Computed values

Task: estimate the rev-vdW-DF2 result for the SiH3N(CH3)2* → SiH2N(CH3)2* + H* elementary reaction on Si-terminated PtSi ((011) facet, axes b < a < c) with an Pt precoverage of 17.7 per nm² (supercell area of 1.58 nm²) (remark: the saddle has no imaginary mode on a rigid slab).
Answer: transition-state Si–H bond length for the bond being broken 1.56 Å, Q_ads^TS (Bader, net) 0.28 e and zero-point vibrational energy correction to the forward reaction barrier -0.01 eV

Task: estimate the r2SCAN on HSE06 geometries result for the H–Zr complex (H_{i}–Zr_{Al}) in corundum (Al2O3) (charge -2, spin 1, about C3 symmetry, nucleus: Al with 6 O at 1.84 to 1.98 Å, 4.77 Å from the atom with the most spin, mean of 3 alike) (remark: the isotropic part lacks core polarization).
Answer: ²⁷Al isotropic hyperfine coupling constant 5.54 MHz and ²⁷Al anisotropic hyperfine constant b (A∥ = a + 2b) 0.29 MHz